{"compound": "Ir3Ru", "space_group": "Imm2", "method": "GGA-PBEsol", "mass density [g/cm^3]": 20.21, "mean NN distance [angstrom]": 2.677, "unit-cell parameter a [angstrom]": 2.715, "lattice parameter b [angstrom]": 8.710, "length of lattice vector c [angstrom]": 4.709, "average nearest-neighbor distance around Ru (CN = 12) [angstrom]": 2.699}
{"compound": "zirconium tantalum vanadium silicide (ZrTaVSi₆)", "space_group": "P2", "method": "r²SCAN", "mass density [g/cm^3]": 6.245, "mean NN distance [angstrom]": 2.540, "unit-cell parameter a [angstrom]": 4.750, "lattice parameter b [angstrom]": 6.578, "length of lattice vector c [angstrom]": 4.798, "angle between the a and c axes of the conventional cell [°]": 119.3}
{"compound": "B4Al4P6SbAs", "space_group": "Imm2", "method": "r²SCAN", "mass density [g/cm^3]": 3.258, "mean NN distance [angstrom]": 2.147, "unit-cell parameter a [angstrom]": 7.110, "lattice parameter b [angstrom]": 7.185, "length of lattice vector c [angstrom]": 10.65, "average nearest-neighbor distance around As (CN = 4) [angstrom]": 2.255}
{"compound": "intermetallic SnAu₂Ag₄In₅", "space_group": "Cm", "method": "r²SCAN", "mass density [g/cm^3]": 9.807, "mean NN distance [angstrom]": 2.841, "unit-cell parameter a [angstrom]": 9.340, "lattice parameter b [angstrom]": 5.945, "length of lattice vector c [angstrom]": 9.669, "angle between the a and c axes of the conventional cell [°]": 106.7}